- Ga2 Pt4 Rh1 Si1 in Pbam: DFT-PBE shear modulus of elasticity 38 GPa, Young's modulus of elasticity 106 GPa
- Si6 Tc1 Ti2 in C222: DFT-r2SCAN shear modulus of elasticity 143.8 GPa, Young's modulus of elasticity 338 GPa
- AgPbI3 in P-31m: r²SCAN+rVV10 shear modulus of elasticity 5 GPa, Young's modulus of elasticity 15 GPa
- B2 Gd1 Ir2 in Fddd: DFT-r2SCAN shear modulus of elasticity 54 GPa, Young's modulus of elasticity 148 GPa
- K6U2Mo4O21 in P-1: r²SCAN+rVV10 shear modulus of elasticity 11 GPa, Young's modulus of elasticity 30 GPa
- Ca1 Ga1 Sn1 in P6_3/mmc: r²SCAN+rVV10 shear modulus of elasticity 35 GPa, Young's modulus of elasticity 85 GPa
- Ag3 Al2 Mg1 in P-3m1, no spin: DFT-r2SCAN shear modulus of elasticity 30 GPa, Young's modulus of elasticity 81 GPa
- Hg3 S4 Tl2 in C2: r²SCAN+rVV10 shear modulus of elasticity 11 GPa, Young's modulus of elasticity 29 GPa